Simulation summary

* Z-phase TaCrN, +0.75% biaxial strain in the (001) plane: r2SCAN+rVV10 DOS within ~0.2 eV of E_F 0.357 states/eV per atom, ΔE vs. the undeformed cell 3.030 meV/atom, average in-plane stress (tensile positive) 5.914 GPa
* Cr2Ru3Ir3 (Fmmm, #69): DFT (r2SCAN) (remark: doubtful: the cell and its end members may not have kept one structure) alloy formation enthalpy from the Pm-3m parent compounds CrIr3 and CrRu3 -66.22 meV/atom
* In2Ga2BNP4 (Cm, #8): PET-OMAD-S (machine-learned potential) G_VRH 46.50 GPa, Hill-averaged Young's modulus 118.9 GPa, highest Γ-point phonon frequency of the simulation cell 864.5 1/cm, alloy formation enthalpy from the Cm parent compounds Ga4BNP4 and In4BNP4 31.92 meV/atom, Poisson's ratio (Voigt–Reuss–Hill average) 0.279, longitudinal sound speed in the polycrystalline material 5.623 km/s
* LiVTe2 (P63/mmc): DFT (r2SCAN) hole effective mass (harmonic mean over directions) 1.453 m₀
* Sr2AgZn (Fm-3m): DFT-PBEsol (remark: without LO-TO splitting) highest optical phonon frequency at Γ 126 1/cm
* CaMoO4 (P2/c, #13): DFT (r2SCAN) lowest zone-center optical phonon frequency (negative if imaginary) 81.23 1/cm, mean clamped-ion dielectric constant 3.890, mean long-wavelength refractive index 1.972 [expt.: CaMoO4 (powellite, tetragonal, I41/a): refractive index 1.974 (at 589 nm)]
* Zr2WN3 (P-3m1, #164): DFT-PBEsol atomic volume 11.1 Å³ per atom
* Ag2GeSeTe2 (Cmc21, #36): PET-MAD-S 1.6 (machine-learned potential) bulk elastic modulus 43 GPa